DFT results

Q: What does optB86b-vdW give for Hg(In) (next to 3 N and 1 P) in trigonal In3Al3NP5 in P3m1, No. 156 (16.7% Hg)?
A: The theoretical ε(lowest unoccupied) − ε(highest occupied) is 0.000 eV.

Task: estimate the HSE06 hybrid DFT result for Eu(K) in cubic KBaCoH6 in F-43m, No. 216 (1 in 8).
Answer: theoretical ε(lowest unoccupied) − ε(highest occupied) 0.000 eV

Task: estimate the DFT-LDA result for Ti(Nb) in monoclinic AuNbS3 in P2_1/m, No. 11 (1 in 6).
Answer: theoretical ε(lowest unoccupied) − ε(highest occupied) 0.000 eV

Task: estimate the r2SCAN+SOC result for monoclinic Cd2Hg8S5Se5 in Cm, No. 8.
Answer: theoretical ε(lowest unoccupied) − ε(highest occupied) 0.000 eV

Q: What does HSE06 hybrid DFT give for Bi substituting for Se (next to 3 As) in Sn2As2Se5 in P-3m1 (1 in 20)?
A: The theoretical ε(lowest unoccupied) − ε(highest occupied) is 0.000 eV.

Task: estimate the GW (G0W0 from r2SCAN) result for F substituting for O (site 2 of 4) in CaSbO4 in P-1 (1 in 16).
Answer: theoretical ε(lowest unoccupied) − ε(highest occupied) 2.051 eV

Q: What does DFT-LDA give for Se(Te) (next to 3 Hg and 1 Mg) in monoclinic MgHg2STe2 in Cm, No. 8 (1 in 12)?
A: The theoretical ε(lowest unoccupied) − ε(highest occupied) is 0.056 eV.

Task: estimate the r2SCAN meta-GGA result for Sb(Te) in hexagonal MoSTe in P-6m2, No. 187 (1 in 8).
Answer: theoretical ε(lowest unoccupied) − ε(highest occupied) 0.000 eV

Q: What does HISS give for Hg2Zn2Se3Te in P-4m2?
A: The theoretical ε(lowest unoccupied) − ε(highest occupied) is 0.867 eV.

Task: estimate the GGA-PBEsol result for S(O) (site 1 of 2) in rhombohedral Sc2CoSnO6 in R3, No. 146 (1 in 24).
Answer: theoretical ε(lowest unoccupied) − ε(highest occupied) 0.304 eV

Q: What does r2SCAN meta-GGA give for rock-salt SnSe?
A: The theoretical ε(lowest unoccupied) − ε(highest occupied) is 0.159 eV.

Q: What does HSE06 hybrid DFT give for Bi(Zn) in monoclinic ZnN6 in C2, No. 5 (1 in 6)?
A: The theoretical ε(lowest unoccupied) − ε(highest occupied) is 1.832 eV, the total spin moment per cell is 1 Bohr magnetons and the maximum site-projected spin moment is 0.231 Bohr magnetons.

Q: What does ωB97X give for Rh(Cu) in 3R-CuGaO2 (7.69% Rh)?
A: The theoretical ε(lowest unoccupied) − ε(highest occupied) is 6.357 eV.

Q: What does optPBE-vdW give for La(Np) in cubic NpAl3 in Pm-3m, No. 221 (1 in 8) (remark: doubtful: the moment doesn't fit the electron count, so bands are partly filled on this k-mesh)?
A: The theoretical ε(lowest unoccupied) − ε(highest occupied) is 0.000 eV.

Task: estimate the GAM result for C(O) (site 1 of 4) in monoclinic Ba2ZnO3 in C2/c, No. 15 (1 in 12).
Answer: theoretical ε(lowest unoccupied) − ε(highest occupied) 0.760 eV

Task: estimate the GAM result for rhombohedral Bi16Se11Cl in R3m, No. 160.
Answer: theoretical ε(lowest unoccupied) − ε(highest occupied) 0.000 eV

Q: What does HSE06 hybrid DFT give for W(V) in Cr3Si-type V3As (1 in 24)?
A: The theoretical ε(lowest unoccupied) − ε(highest occupied) is 0.000 eV.

Q: What does HSE06 hybrid DFT give for neutral V(N) (site 5 of 5) in monoclinic Ga3Al3N5P in Pm, No. 6 (24-atom cell)?
A: The theoretical ε(lowest unoccupied) − ε(highest occupied) is 0.000 eV.

Q: What does DFT-LDA give for In substituting for Mg in MgYCuP2 in P3m1 (1 in 9)?
A: The theoretical ε(lowest unoccupied) − ε(highest occupied) is 0.000 eV.

Q: What does rev-vdW-DF2 give for Bi substituting for S (site 2 of 3) in TiS3 in P21/m (1 in 24) (remark: doubtful: the moment doesn't fit the electron count, so bands are partly filled on this k-mesh)?
A: The theoretical ε(lowest unoccupied) − ε(highest occupied) is 0.000 eV.

Task: estimate the vdW-DF3-opt1 result for Ru substituting for Pd in pyrite-type PdN2 in Pa-3 (1 in 16).
Answer: theoretical ε(lowest unoccupied) − ε(highest occupied) 0.000 eV

Q: What does N12 give for As(Te) (site 2 of 4) in monoclinic Hg2ZnSTe2 in Cm, No. 8 (12.5% As)?
A: The theoretical ε(lowest unoccupied) − ε(highest occupied) is 0.000 eV.

Q: What does r2SCAN+rVV10 give for Sn(In) (site 3 of 5) in monoclinic ordered InP0.4Sb0.6 in Cm, No. 8 (1 in 15)?
A: The theoretical ε(lowest unoccupied) − ε(highest occupied) is 0.000 eV.

Task: estimate the r2SCAN meta-GGA result for I(S) (site 1 of 2) in monoclinic Cu2In2S3Te in C2, No. 5 (16.7% I).
Answer: theoretical ε(lowest unoccupied) − ε(highest occupied) 0.000 eV